Computed values

PBE gives N substituting for O (site 3 of 3) in Mg4ZnO5 (R-3m) (1 in 20) a lattice constant a of 3.020 angstrom, a length of lattice vector c of 37.09 angstrom, an average bond length at the dopant site (6 nearest neighbors) of 2.137 angstrom and a relative variation of the volume per atom of 0.362 %.

r2SCAN gives neutral interstitial hydrogen (Hᵢ) in TiWMoC₂ (R3m, rhombohedral) (periodic cell with 35 atoms) a maximum host-atom displacement of 0.086 angstrom.

PBEsol gives the orthorhombic NiGe (001) surface (Pnma, orthorhombic) (11.5 Å thin film) a work function Φ of 4.45 eV.

PBE+D3(BJ) gives nitrogen incorporated on the oxygen sublattice (N_O) (site 3 of 3) in SiO₂ (Ima2, orthorhombic) (N doping level: 12.5%) a computed largest eigenvalue gap in the neighborhood of the Fermi level of 5.025 eV and a computed HOMO-LUMO gap of 0.687 eV. As measured, undoped SiO2 (phase not stated) has a band gap of 9.0 eV (indirect).

r2SCAN gives Mg₄Ge₄SN₇ (P1, triclinic) (middle dopant pair) an E(pair) − E(isolated defects) of -1.597 eV.

PET-MAD-S 1.6 (machine-learned potential) predicts that CuZnS₂ (P3m1, trigonal) has a softest optical mode frequency at q = 0 (negative if unstable) of 51.87 cm⁻¹.

PET-MAD-S 1.6 (machine-learned potential) predicts that the CuAu-type NaBi (110) surface (4.8 Å thin film) has a γ_surf of 0.23 J m⁻².

PBEsol predicts that rutile TiO₂ (P4₂/mnm, tetragonal) (remark: doubtful: it includes the strain energy of another functional's geometry) has an enthalpy of formation of -3.13 eV atom⁻¹. Experiment gives it a formation enthalpy of -225.7 kcal/mol (rutile).

HSE06 gives the SiSn (100) surface (Pmm2, orthorhombic) (14.9 Å layer with hydrogen surface passivation) a computed lowest direct band-gap energy E_dir of 1.320 eV.

PBE+D3(BJ) gives the KO₃Br (112̄0) surface (R3m, rhombohedral) (9.1 Å thin film) an ionisation energy of 6.61 eV.

LDA predicts that indium incorporated on the germanium sublattice (In_Ge) (4-fold site) in γ-Ge₃N₄ (sublattice concentration 1/12) (remark: doubtful: it includes the strain energy of another functional's geometry) has a substitution energy of 2.39 eV.

optB88-vdW gives antimony incorporated on the molybdenum sublattice (Sb_Mo) in VMoN₂ (P6̄m2, hexagonal) (sublattice concentration 1/8) (remark: doubtful: the average over energy may be far from the value at the Fermi level itself, and can even change the other way) a N(E) within ~0.4 eV of E_F of 0.522 states/eV per atom.

r2SCAN+rVV10 predicts that a 2D slab of O1-NiO₂ (layer count 1) has an electron affinity of 6.92 eV.

SevenNet-0 (machine-learned potential) gives potassium incorporated on the cesium sublattice (K_Cs) in β-CsCl (sublattice concentration 1/16) a substitution energy of -0.01 eV.

LDA predicts that the MgAl₂ (0001) surface (P3̄m1, trigonal) (7.2 Å thin film) has a work function Φ of 4.04 eV.

revPBE+D3(BJ) gives bromine incorporated on the selenium sublattice (Br_Se) (next to 6 Sb) in BiSb₃Se₃Te₃ (Cm, monoclinic) (sublattice concentration 1/9) (remark: doubtful) a net spin magnetic moment per cell of 0.001 μ_B and a maximum local spin moment of 0.002 μ_B.